Calculated properties

[r2SCAN+rVV10 shifted to the HSE06 gap] CuClF10 in P21/c: refractive index at long wavelengths = 1.93, electronic permittivity = 3.72, birefringence at long wavelengths = 0.141, birefringence at 589 nm = 0.257, onset of direct absorption at 1 per μm = 1.90 eV, calculated onset above band gap = 0.08 eV